* Al₆N₂P₃As (P3m1), ε_biax = -1% in the (0001) plane: DFT (PBEsol) volume 17.0 Å³/atom
* Ni₂ZrP₂ (I4/mmm): r2SCAN meta-GGA volume 12.9 Å³/atom
* ZnCd₄STeSe₃ (C2), uniaxial [010] strain of +0.8%: r2SCAN meta-GGA volume 28.1 Å³/atom
* Cu₆Pt (R3̄), same cell size and shape as NiCu₆: HISS density of states within about 0.2 eV of the Fermi level 0.215 states/eV per atom